Calculated properties

Ru1 W8 (space group No. 139) was studied in r2SCAN+SOC, where its density of states N(E) averaged over approximately EF ± 0.2 eV equals 0.691 states/eV per atom. Within r2SCAN+SOC, the (11-20) face of C1 Y2 (space group No. 164) (thickness t = 5.3 Å) is found to have a density of states N(E) averaged over approximately EF ± 0.2 eV of 0.744 states/eV per atom. Within DFT (PBEsol), the (100) surface of TiHf2NbO8 (space group Cmmm) (10.1 Å film) is found to have a density of states N(E) averaged over approximately EF ± 0.2 eV of 0.284 states/eV per atom, a spin polarization near EF of 72.55 % and a max. atomic spin moment ms of 0.467 μB. The (110) surface of V5Cr4 (space group I4/mmm) (12.3 Å film) was studied in DFT-LDA, where its density of states N(E) averaged over approximately EF ± 0.2 eV equals 1.056 states/eV per atom. Within MS0, the (100) face of Ga2 Ir1 La1 Pd1 (space group No. 129) (thickness t = 4.3 Å) (remark: doubtful) is found to have a density of states N(E) averaged over approximately EF ± 0.2 eV of 0.462 states/eV per atom. The (010) face of Sc6 Sn1 Zn5 (space group No. 65) (thickness t = 7.1 Å) was studied in HSE06 hybrid DFT, where its density of states N(E) averaged over approximately EF ± 0.2 eV equals 0.688 states/eV per atom. The (100) surface of Pd5Au7 (space group C2/m) (6.4 Å film) was studied in DFT (PBEsol) (remark: doubtful), where its density of states N(E) averaged over approximately EF ± 0.2 eV equals 0.730 states/eV per atom. The (001) face of Cu2 V3 (space group No. 139) (thickness t = 20.6 Å) was studied in GAM, where its density of states N(E) averaged over approximately EF ± 0.2 eV equals 0.908 states/eV per atom. Within DFT (PBEsol), the (100) surface of La2Pd4P3 (space group I-4m2) (4.2 Å film) is found to have a density of states N(E) averaged over approximately EF ± 0.2 eV of 0.772 states/eV per atom. Within HISS, the (100) face of Ag5 Sn1 (space group No. 12) (thickness t = 9.5 Å) (remark: doubtful) is found to have a density of states N(E) averaged over approximately EF ± 0.2 eV of 0.296 states/eV per atom. Within OFR2, the (001) face of Si6 V2 W1 (space group No. 21) (thickness t = 19.1 Å) is found to have a density of states N(E) averaged over approximately EF ± 0.2 eV of 0.644 states/eV per atom. Within DFT-LDA, the (110) face of Sn1 Te3 (space group No. 129) (thickness t = 9.3 Å) is found to have a density of states N(E) averaged over approximately EF ± 0.2 eV of 0.372 states/eV per atom. Within r2SCAN+SOC, the (101) face of Sn2 Ta1 (space group No. 140) (thickness t = 10.8 Å) is found to have a density of states N(E) averaged over approximately EF ± 0.2 eV of 0.507 states/eV per atom. Within HSE12s, C4 Ti3 W1 (space group No. 139) is found to have a density of states N(E) averaged over approximately EF ± 0.2 eV of 0.228 states/eV per atom. The (110) face of Al1 Ba2 (space group No. 12) (thickness t = 8.8 Å) was studied in DFT (PBEsol), where its density of states N(E) averaged over approximately EF ± 0.2 eV equals 1.125 states/eV per atom. The (110) surface of Mg3La4Y (space group P4/mmm) (5.4 Å film) was studied in r2SCAN meta-GGA (remark: doubtful), where its density of states N(E) averaged over approximately EF ± 0.2 eV equals 1.234 states/eV per atom. The (11-20) face of Ag3 Au1 In1 (space group No. 160) (thickness t = 8.9 Å) was studied in r2SCAN meta-GGA, where its density of states N(E) averaged over approximately EF ± 0.2 eV equals 0.370 states/eV per atom. Within HSE06 hybrid DFT, Au4 Ca1 In2 Mg1 (space group No. 166) is found to have a density of states N(E) averaged over approximately EF ± 0.2 eV of 0.271 states/eV per atom. Within optB86b-vdW, Co1 Ni2 Pt1 (space group No. 139) is found to have a density of states N(E) averaged over approximately EF ± 0.2 eV of 1.323 states/eV per atom, an average band velocity magnitude at EF of 2.653 10⁵ m/s, a spin polarization near EF of -66.88 % and a max. atomic spin moment ms of 1.733 μB. Within r2SCAN meta-GGA, MnCoAlB2 (space group Amm2) is found to have a density of states N(E) averaged over approximately EF ± 0.2 eV of 0.509 states/eV per atom, a Voigt–Reuss–Hill shear modulus of 138.7 GPa, a Young's modulus (Voigt–Reuss–Hill average) of 347.6 GPa, a polycrystalline Poisson's ratio ν (Hill average) of 0.253, a longitudinal sound velocity vl (polycrystalline) of 8.324 km s⁻¹ and a polycrystalline shear wave velocity of 4.785 km s⁻¹. Within DFT (PBEsol), the (010) surface of LiAg3Ru2O6 (space group C2/m) (8.9 Å film) is found to have a density of states N(E) averaged over approximately EF ± 0.2 eV of 0.457 states/eV per atom, a spin polarization near EF of -8.00 % and a max. atomic spin moment ms of 0.853 μB. Within DFT-LDA, the (100) surface of HfCuGeSi (space group P4/nmm) (11.1 Å film) is found to have a density of states N(E) averaged over approximately EF ± 0.2 eV of 0.451 states/eV per atom. The (0001) face of Au2 Sb1 (space group No. 194) (thickness t = 12.8 Å) was studied in r2SCAN meta-GGA, where its density of states N(E) averaged over approximately EF ± 0.2 eV equals 0.432 states/eV per atom. The (101) face of Ir1 Ta1 (space group No. 141) (thickness t = 10.6 Å) was studied in DFT (PBEsol), where its density of states N(E) averaged over approximately EF ± 0.2 eV equals 0.887 states/eV per atom.